Computed values

mBEEF run on HfTiMoNi [F-43m], (110) surface, 8.8 Å film finished: work function = 4.32 eV
vdW-DF3-opt1 run on TaMo [P4/nmm], (100) surface, 6.4 Å film finished: work function = 4.17 eV
HISS run on BaAg₂SnSe₃Te [P1, #1] finished: calculated width of the largest electronic gap close to EF = 1.252 eV, calculated HOMO-LUMO gap = 1.252 eV
MS0 run on La3CuAl3Si2 [P31m], neutral Cu interstitial, 27-atom cell finished: density of states within about 0.4 eV of the Fermi energy = 0.376 states/eV per atom
HSE06 run on Fe₃B₂ [P4/mbm, #127], (101) surface plane, 6.3 Å thin film finished: density of states within about 0.2 eV of the Fermi energy = 0.231 states/eV per atom, spin polarization near the Fermi level = -11.64 %, highest spin moment of any atom = 3.049 μ_B
SCAN+rVV10 run on YPd₆Sb₄ [P6̄m2, #187] finished: density of states within about 0.4 eV of the Fermi energy = 0.422 states/eV per atom
MS-B86bl run on PtPd₆Cu [P4/mmm, #123], neutral Cu_Pt, simulation box of 32 atoms finished: density of states within about 0.4 eV of the Fermi energy = 1.335 states/eV per atom
HLE16 run on tetragonal scheelite BiVO₄, (101) surface plane, 4.7 Å thin film finished: CBM depth below vacuum = 5.00 eV
HSE06 run on HoPO4 [I41/amd], (110) surface, 9.8 Å film finished: ionisation energy = 8.60 eV
r²SCAN+rVV10 run on Mg₂Sn₂GeO₈ [C2/m, #12], (100) surface plane, 5.0 Å thin film finished: CBM depth below vacuum = 3.87 eV
r2SCAN run on TiTaW₂Co₁₂ [Amm2, #38], Zr_W (site 1 of 2), 1-in-4 replacement finished: density of states within about 0.4 eV of the Fermi energy = 0.820 states/eV per atom
PBEsol run on ZrPd₂Sb [P6₃/mmc, #194], (101̄0) surface plane, 7.7 Å thin film finished: work function = 4.03 eV
MS1 run on MoAl₅ [P6₃22, #182], Mg_Al (site 3 of 3), 1-in-40 replacement finished: density of states within about 0.4 eV of the Fermi energy = 0.192 states/eV per atom
r2SCAN run on HfFeGe [P4/nmm], (001) surface, 6.2 Å film finished: ionisation energy = 3.50 eV
SevenNet-l3i5 (machine-learned potential) run on V₂CrB₆ [P6/mmm, #191], Ta_V, 1-in-12 replacement finished: ΔE_sub = 0.47 eV
PBEsol run on TiNb₂CN₂ [I4/mmm, #139], (110) surface plane, 8.7 Å thin film finished: work function = 3.26 eV
LDA run on Au₃Ag₂In₃ [C2/m, #12], neutral Au_In (next to 3 Ag, 5 Au and 2 In), simulation box of 24 atoms finished: density of states within about 0.4 eV of the Fermi energy = 0.322 states/eV per atom
HSEsol run on SrIrIn₂, thin (001)-oriented layer, ≈8 Å thick, In → Cd substitution at the outermost In sites finished: work function = 3.61 eV
LDA run on Sr3NBi [Pm-3m] finished: cell volume per atom = 26.6 Å³ per atom
PET-OMat-S (machine-learned potential) run on MoPt₆Ni₅ [Immm, #71], (001) surface plane, 11.4 Å thin film finished: surface energy = 2.03 J m-2
r2SCAN run on Fe₂Sc₄Si₃Ge [Cm, #8] finished: cell volume per atom = 16.1 Å³ per atom
r2SCAN run on Au₈Sn [I4/mmm, #139] finished: cell volume per atom = 18.1 Å³ per atom
optB88-vdW run on Ag₂Cu₃Al₂ [R3m, #160] finished: density of states within about 0.4 eV of the Fermi energy = 0.305 states/eV per atom
PBEsol run on HfRh₆Ga [P4/mmm, #123] finished: density of states within about 0.4 eV of the Fermi energy = 0.882 states/eV per atom
PBEsol run on CoAu₅In₄ [Cm, #8] finished: density of states within about 0.2 eV of the Fermi energy = 0.456 states/eV per atom
PBEsol run on BaAu11Zn [C2/m] finished: compression modulus = 125 GPa
r2SCAN run on La3Pt3Ni [Imm2], (100) surface, 4.0 Å film finished: work function = 2.80 eV
PBEsol run on In₃GaP₂Sb₂ [P3m1, #156] finished: formation energy from the elements = -0.10 eV atom⁻¹
PBEsol run on MoCr₃Rh₄ [I4/mmm, #139], (100) surface plane, 5.6 Å thin film (remark: not the ground state; doubtful) finished: net magnetic moment μ = 0.46 μB per atom
PBEsol run on Li2BeGeSe4 [I-4] finished: θD^el = 254.8 K
LDA run on Ga₂NAs [Pm, #6], C_N (site 3 of 3), 1-in-6 replacement (remark: doubtful: it includes the strain energy of another functional's geometry) finished: ΔE_sub = 1.87 eV
WC run on Ta₅Ru [Cmmm, #65], (010) surface plane, 13.7 Å thin film (remark: doubtful: it includes the strain energy of another functional's geometry) finished: surface energy = 2.88 J m-2